First-principles data

formula, space group, system, functional, remark, result
"4H-SiC(0001), with one H on each top Si atom", -, "etch step (*C)2SiH2 + H(g) → (*C)SiH2• + *CH (H• breaking the Si-C back bond, from the C side; once the site has reacted with 1 H2), 0.98 nm² cell", RPBE//r2SCAN+rVV10, not checked against measurements; on the hexagonally stacked one of this polytype's two terraces; other bonds change too, reaction energy from separated reactants to product -0.41 eV
first transition state in the aqueous cleavage of the Si-F bond of Si(SiH3)3-F (a cluster model of silicon after a halogen's etch) by water, -, "2 further explicit waters, in pure water, associative path; at this point: Si-O forms", ωB97M-V/SMD//B3LYP-D4, -, WBI(Si–F_leaving) 0.46; IAO-derived charge of the silicon center 0.71 e; IAO partial charge of the leaving fluorine atom -0.64 e; forming-bond Si–O Wiberg index 0.42
Si(100)-2×1 saturated with one OH and one H per dimer (OH groups aligned on one side of the row), -, "band of the rock of CH3 bonded to Si (mixed with the antisymmetric Si-C stretch of CH3 bonded to Si; the 3rd highest in wavenumber of 3 such; 3 modes per cell) at the reacting site after the step O-H* + SiMe3(NMe2) → O-SiMe3* + HNMe2, lateral cell size 1.2 nm²", DFT (PBEsol), not checked against measurements; the product may have lower forms, IR band intensity per simulation cell (electric field along the surface normal) 0.2 km/mol
a single O adatom on bare InAs(110), -, -, transition-state theory on PBEsol with r2SCAN+rVV10's prefactor, "the same calculation in r2SCAN+rVV10 missed its lab check on barriers; the saddle lies beneath the surface; the prefactor is assumed, and may be tenfold off", single-path hopping rate in the most favourable direction at 25 °C 2.9e-12 s⁻¹; single-path hopping rate in the most favourable direction at 100 °C 2.4e-07 s⁻¹; single-path hopping rate in the most favourable direction at 250 °C 0.094 s⁻¹; single-path hopping rate in the most favourable direction at 400 °C 120 s⁻¹
"In-Ga-Zn oxide (amorphous, 1:4:1 metal atomic ratio)", -, "O atom (bonded to 3 Ga; 2.83 Å from the defect) at an O vacancy holding two H (charge +2; as one H on metal and a hydroxyl; the missing O was bonded to 1 In, 1 Ga and 1 Zn; nearest metals Ga at 2.0 Å, In at 2.2 Å, Zn at 2.2 Å, Ga at 3.2 Å and Ga at 3.8 Å)", r2SCAN meta-GGA, "not checked against measurements; a learned potential made the glass; without the cell's charged background, about 0.2 eV higher per unit of positive charge; with the core hole its sign may differ", initial-state O 1s core-level binding energy shift relative to the O average in the defect-free film 0.11 eV; change in the atom's initial-state O 1s binding energy on introducing the defect -0.21 eV
beta-Si3N4, -, "vanadium substituting for Si, charge -1, spin 1, about Cs symmetry, nucleus: Si with 4 N at 1.67 to 1.75 Å, 3.07 Å from the atom with the most spin, mean of 2 alike", HSE06 hybrid DFT, -, local spin population from Voronoi analysis 0.008 electrons; PAW-sphere s spin population of the atom 0.002 electrons; site-projected net spin of p character (PAW sphere) 0.002 electrons; d-projected spin magnetization within the atom's PAW sphere 0.002 electrons
gas-phase dissociative electron attachment e⁻ + S(OH)(OtBu) → S(OH)⁻ + OtBu, -, -, PBE0-D3(BJ)//ωB97X-D3(BJ), not checked against measurements, reaction threshold energy from thermochemistry at 0 K 1.22 eV
Re diffusion along the coincidence interface of Mo(110) with Ti-terminated TiN(111), -, "matched at 14:13 surface cells, rotated by 0.8°, TiN strained by 0.2% and -2.7%", r2SCAN meta-GGA, this method missed its lab check; an idealized interface; may depend on the cell's width, "change in diffusion activation energy from bulk to boundary (direction of lowest activation energy) -0.26 eV; Ea,gb(min) − Ea,bulk + ΔE_seg -0.58 eV"
monoclinic ordered In0.125Al0.875N, Cm, "Pt_Al defect, ordered compound, not a random alloy, Wyckoff site 2a, 4 × N at d_avg = 1.91 Å", HSE06 hybrid DFT, "spin-orbit coupling matters here, and is left out; less sure for a partly filled d or f shell; the host's gap may be too narrow", double acceptor level (1−/2−) above Ev 3.22 eV; double acceptor level (1−/2−) below Ec 1.32 eV; triple acceptor level (2−/3−) above Ev 4.05 eV; triple acceptor level (2−/3−) below Ec 0.49 eV
zinc-blende GaAs, F-43m, "As on Ga's site next to Be on Ga's site, in its lowest form at each charge", DD-r2SCAN, -, "V_rel (q = -1, EF = VBM) -1.6 Å^3; V_rel (q = -1, EF = CBM) -19.9 Å^3; lowest (most negative or least positive) strain derivative of the formation energy among defect orientations, (001) biaxial tension, charge state -1, Fermi level at the valence band maximum 6 meV/%; largest (most positive) strain derivative of the formation energy among defect orientations, (001) biaxial tension, charge state -1, Fermi level at the valence band maximum 10 meV/%; lowest slope of formation energy vs. tensile strain among defect orientations, uniaxial stress along [110], charge -1, Fermi level at the valence band maximum -5 meV/%; formation energy change per unit tensile strain under [110] uniaxial stress, highest value over orientations, q = -1, EF at the valence band maximum 15 meV/%"
reaction Ru(EtCp)2* + H* → Ru(EtCp)* + EtCpH* on Al-terminated RuAl(100) precovered with 13.6 H per nm², -, "1.61 nm² cell, EtCpH: 1-ethylcyclopentadiene", rev-vdW-DF2, "this method missed its lab check on clean surfaces' barriers; only an estimate, as no saddle converged; it binds differently on the clean surface; the clean surface's cell may differ in width; the clean surface's value is doubtful", "ΔΔE_TS (covered − clean, each vs. gas phase) -1.51 eV"
"monoclinic HfO2, space group P21/c, with La on 3.12% and V on 3.12% of cation sites", -, "zero stress, one Hf30LaVO64 special quasirandom structure (SQS)", HSE06 hybrid DFT, not checked against measurements, pseudocubic short-axis length 5.143 Å; intermediate pseudocubic lattice constant 5.166 Å; longest pseudocubic lattice parameter 5.343 Å
COOH/Ru(10-15) with 1.8 acac nm⁻² preadsorbed, -, "1.69 nm² cell, acac: acetylacetonate", r2SCAN+rVV10//rev-vdW-DF2, the same calculation in rev-vdW-DF2 missed its lab check on clean surfaces, "formation energy referenced to gas-phase H2O, CH4 and H2 0.38 eV"
amorphous In-Ga-Zn oxide (In:Ga:Zn = 3:1:2), -, "In atom (bonded to 5 O and 1 H; to 6 O without the defect; 1.90 Å from the defect) at an O vacancy with one H 3.6 Å away (charge -1; as H on metal; the missing O was bonded to 3 In and 1 Ga; the metals nearest to the vacant site are Zn at 1.5 Å, Ga at 1.6 Å, In at 2.5 Å, Zn at 2.8 Å and Zn at 3.5 Å)", r2SCAN meta-GGA, "not checked against measurements; a learned potential made the glass; it may ionize in a larger cell; metals trap two of the electrons, and in HSE06 such forms are almost never as stable as charge +1; without the cell's charged background, about 0.2 eV higher per unit of positive charge; with the core hole its sign may differ", initial-state In 1s core-level binding energy shift relative to the In average in the defect-free film -0.10 eV; change in the atom's initial-state In 1s binding energy on introducing the defect 0.11 eV
perovskite-phase SrZrO3 with 1 magnesium and 2 tantalum co-substituted for zirconium in every 8 formula units, -, "lowest-energy configuration in the search, zero-stress geometry, symmetry P-1", DFT (PBEsol), not checked against measurements, theoretical Eg 3.30 eV
freestanding 1L h-BN, -, "recoil ejection of N from the surface, single trajectory, 20.71 eV given to the N on top of the slab (3 N-B bonds to the surface), directed 25° off the outward normal along a random unobstructed azimuth, 4.06 nm² lateral cell, 0 K", r2SCAN molecular dynamics, -, "E_kin,⊥ of the N atom at 3.8 fs 15.70 eV; E_kin,⊥ of the N atom at 7.41 fs 12.49 eV; E_kin,⊥ of the N atom at 10.92 fs 9.01 eV; E_kin,⊥ of the N atom at 16.1 fs 5.99 eV; E_kin,⊥ of the N atom at 22.26 fs 4.09 eV; E_kin,⊥ of the N atom at 29.6 fs 2.69 eV"